Calculated properties

| Formula | Symmetry | System | Theory | Remark | Result |
|---|---|---|---|---|---|
| clean (001) surface of C54-TiSi2 | - | tricarbonyl(1,3-cyclohexadiene)ruthenium adsorbed, 1.57 nm² surface unit cell | r2SCAN+rVV10 | includes a rearrangement of the surface; the adsorbed molecule has a nearly broken bond; the slab has a lower form | change in the cell's dipole moment on adsorption (positive if its positive end points outward) -0.17 e Å; change in work function on adsorption 0.17 eV; zero-point correction to the adsorption energy -0.01 eV; harmonic entropy of adsorption (250 °C, 1 bar) -261 J/(mol K) |
| the gas-phase dissociation W(C6H6)(CO)2 → W(C6H6)(CO) + CO | - | - | PBE0-D3(BJ)//ωB97X-D3(BJ) | not checked against measurements | bond dissociation energy at 0 K 2.63 eV |
| [Sn(H2O)6]⁴⁺(aq) | - | S = 0 state in an octahedral environment | B3LYP-D4/C-PCM with no outer waters | - | highest harmonic wavenumber 3710 cm-1 |
| Si/C co-substituted wurtzite AlN (8.33% of cation sites Si, 8.33% of anion sites C) | - | fully relaxed, single Al44Si4C4N44 SQS | DFT-LDA | the same calculation in r2SCAN+rVV10 missed its lab check | electromechanical coupling kt² 7.9 % |
| the reaction Rh(acac)(cod)* → Rh(CH3C(O)CHC(CH2)O)(cod)* + H* on Rh(111) precovered with 5.1 H per nm² | - | 1.57 nm² cell, acac: acetylacetonate, cod: 1,5-cyclooctadiene | rev-vdW-DF2 | this method missed its lab check on clean surfaces' barriers; any barrier to entering the layer is left out | energy of the transition state relative to the gas-phase reactant -2.14 eV |
| step in which adsorbed MoO2I2 and adsorbed Al react to give adsorbed MoO2I and adsorbed AlI on Mo(321) | - | - | r2SCAN+rVV10//rev-vdW-DF2 | the same calculation in rev-vdW-DF2 missed its lab check | activation barrier from the separately adsorbed reactants 0.48 eV |
| monoclinic Ni5Ge3 | C2/c | r2SCAN-optimized geometry, lattice parameters a > b > c | r2SCAN + Boltzmann transport with a constant relaxation time | this method missed its lab check on Hall coefficients for a constant mean free path | ordinary weak-field Hall coefficient at 295 K (negative if electron-like) (averaged over directions) 0.616 ×10⁻¹⁰ m³/C |
| polar orthorhombic (Pca21) ZrO2 with Gd on 3.12% of the cation sites and F on 1.56% of the anion sites | - | stress-free, one quasi-random Zr31GdO63F cell, uniform polarization reversal through the tetragonal structure | DFT-LDA | the same calculation in r2SCAN+rVV10 missed its lab check; real films switch at far lower fields | intrinsic coercive field from the path's steepest slope (forward) 10.0 MV/cm; intrinsic coercive field from the path's steepest slope (backward) 10.2 MV/cm |
| the reaction dmap* → CH3N(CH3)CHCH(CH3)O* + H* on Ni/Si-terminated NiSi(111) | - | dmap: 1-dimethylamino-2-propoxide | harmonic transition-state theory on RPBE//rev-vdW-DF2 | - | log10 of the forward rate constant in s⁻¹ (200 °C) -2.2; log10 of the forward rate constant in s⁻¹ (300 °C) 0.5; log10 of the forward rate constant in s⁻¹ (400 °C) 2.3; log10 of the backward rate constant in s⁻¹ (300 °C, per site at unit coverages) -0.8 |
| η-TiNi3 | P63/mmc | r2SCAN structure | HSE06 + Boltzmann transport with a constant mean free path | the same calculation in r2SCAN missed its lab check; a component's sign depends on the scattering that is assumed | ordinary weak-field Hall coefficient at 295 K (negative if electron-like) (field along a) -6.61 ×10⁻¹⁰ m³/C; ordinary weak-field Hall coefficient at 295 K (negative if electron-like) (field along c) 19.5 ×10⁻¹⁰ m³/C; ordinary weak-field Hall coefficient at 295 K (negative if electron-like) (averaged over directions) 2.10 ×10⁻¹⁰ m³/C |
| carbon-doped oxide (SiCOH) with one CH3 for every three Si (amorphous Si30C10O55H30 model) | - | one HF molecule, lowest-energy interstitial site of one cell, centre 2.34 Å from the nearest pristine host atom, shortest contact with the host H···O 1.63 Å | rev-vdW-DF2 on r2SCAN+rVV10 geometries | not checked against measurements; the glass is a bond-switching model | solution energy (from the free gas, negative if bound) -0.54 eV |
| α-quartz SiO2 | - | complex formed by Sn incorporated on the Si sublattice and F incorporated on the O sublattice, charge 0, spin 1/2, about C1 symmetry, nucleus: Sn with 3 O at 1.93 to 1.97 Å, part of the defect and with the most spin | HSE06 hybrid DFT | - | net spin on the atom (in its Voronoi cell) 0.502 electrons; net s spin on the atom (in its PAW sphere) 0.320 electrons; net p spin on the atom (in its PAW sphere) 0.145 electrons; net d spin on the atom (in its PAW sphere) 0.006 electrons; net f spin on the atom (in its PAW sphere) 0.016 electrons |
| monoclinic ZrO2 | P2_1/c | Zn incorporated on the Zr sublattice, 1×10²⁰ cm⁻³ of defects in the -2 charge state, neglecting phonon-carrier scattering | PBEsol (partly with r2SCAN force constants) + T-matrix and Boltzmann transport | the same calculation in r2SCAN missed its lab check on dopants that give free carriers; the host's anharmonic force constants fit less well than usual | mean phonon-defect scattering rate from the mass change alone (1.5 THz) 0.042 ns⁻¹; mean phonon-defect scattering rate from the mass change alone (2 THz) 0.14 ns⁻¹; mean phonon-defect scattering rate from the mass change alone (3 THz) 0.94 ns⁻¹; mean phonon-defect scattering rate from the mass change alone (4 THz) 3.1 ns⁻¹; mean phonon-defect scattering rate from the mass change alone (6 THz) 10 ns⁻¹; mean phonon-defect scattering rate from the mass change alone (8 THz) 12 ns⁻¹ |
| α-Al2O3 | - | Ca incorporated on the Al sublattice, net magnetization 2 μB (q = +1), 1 μB (q = 0) | r2SCAN + one-dimensional multiphonon theory with HSE06 coupling | from an extrapolated curve; such values missed their lab check badly, and real capture can be far faster | direct multiphonon capture cross-section at 300 K (hole capture at charge 0) 4.7e-16 cm² |
| one F atom replacing one O atom in amorphous In-Ga-Zn oxide (In:Ga:Zn atomic ratio 2:3:1) | - | O site, pre-defect bonds 1.87/2.04 Å to Ga and 2.26/2.41 Å to In, EF = EC, vs. ½F2 and ½O2 | DD-PBE0 | a learned potential made the glass; not checked against measurements; one site in one model; may include the glass's own relaxation | formation energy (charge +1) -0.23 eV; formation energy (charge -1) 0.66 eV |
| gas-phase reaction CoCl2(tmeda) + SiH4 → CoHCl(tmeda) + SiH3Cl | - | tmeda: tetramethylethylenediamine | ωB97M-V//PBE0-D3(BJ) | not checked against measurements; oxidative addition wasn't searched | activation enthalpy at 298 K (one step, from separated reactants) 109.1 kJ/mol; Gibbs energy of activation at 298 K and 1 bar (one step, from separated reactants) 155 kJ/mol; Gibbs energy of activation at 500 K and 1 bar (one step, from separated reactants) 188 kJ/mol; Gibbs energy of activation at 700 K and 1 bar (one step, from separated reactants) 220 kJ/mol |
| Hf0.5Zr0.5O2:Ni (9.38 cat%) in the monoclinic P21/c phase with compensating V_O on 4.69% of sites | - | fully relaxed, single Zr15Hf14Ni3O61 SQS | r2SCAN+rVV10 | - | density 7.542 g/cm³; effective polar phonon frequency 346 cm-1 |
| a regular O atom near the interface of amorphous SiO2 on amorphous InGaZnO4 (model 2) | - | 5.7 Å into the amorphous SiO2 from interface 2, total charge +1, reaction: O-H → H on another O, sought towards the channel's middle | r2SCAN meta-GGA | one path at one site in one model; only H's modes are counted, with one too many at the saddle; not checked against measurements | zero-point correction to the forward barrier (with hydrogen) -0.074 eV; zero-point correction to the forward barrier (with deuterium) -0.053 eV; zero-point correction to the reverse barrier (with hydrogen) -0.075 eV; zero-point correction to the reverse barrier (with deuterium) -0.053 eV; zero-point correction to the reaction energy (with hydrogen) 0.001 eV; zero-point correction to the reaction energy (with deuterium) 0.001 eV |
| bixbyite In2O3 | Ia-3 | Hg incorporated on the In sublattice, lowest-energy configuration for each charge state | r2SCAN meta-GGA | not checked against measurements | relaxation volume (charge 0) 4.6 Å³ |
| NF3 on clean Si(100)-p(2×2) with buckled dimers | - | non-dissociative adsorption, θ = 0.85 nm⁻² | r2SCAN+rVV10 | at best metastable, as a reacted form is lower in r2SCAN+rVV10 | deformation energy of the surface 0.03 eV; deformation energy of the adsorbate 0.03 eV; interaction energy of the deformed adsorbate and surface -0.36 eV; nonlocal dispersion term of the adsorption energy -0.17 eV; zero-point energy change on adsorption 0.03 eV; highest harmonic wavenumber of the adsorbate 986 cm-1 |
| Pca2₁ ZrO2 with 6.25% La on cation sites and 3.12% H on anion sites | - | at zero stress, single quasirandom Zr30La2O62H2 supercell without domain walls, tensor axes: 1 long axis, 3 along P (P = 0 in fluorite) | r2SCAN meta-GGA | not checked against measurements | elastic constant C44 83 GPa; elastic constant C55 75 GPa; elastic constant C66 108 GPa |
| Ru | P63/mmc | Pt on Ru's site at the coherent twin boundary on (10-12) | PBEsol on r2SCAN geometries | not checked against measurements | segregation energy (on the tighter site in the fault plane, negative if bound) 0.127 eV; segregation energy (on the lowest site near the fault, negative if bound) -0.153 eV |
| Zr7P4 | C2/m | r2SCAN structure, axes b < c < a | r2SCAN + SOC + Boltzmann transport with a constant mean free path | not checked against measurements | transverse orbital magnetoresistance Δρ/ρ (averaged over three axes, with field times mean free path at 100 T nm) 3.9 %; transverse orbital magnetoresistance Δρ/ρ (averaged over three axes, with field times mean free path at 1000 T nm) 92 %; longitudinal orbital magnetoresistance Δρ/ρ (averaged over three axes, with field times mean free path at 100 T nm) 1.9 %; longitudinal orbital magnetoresistance Δρ/ρ (averaged over three axes, with field times mean free path at 1000 T nm) 31 % |
| Al_3 on graphene | - | without surface reaction | r2SCAN+rVV10 | this method missed its lab check | energy of the heaped or upright form less the flat-lying form -0.31 eV |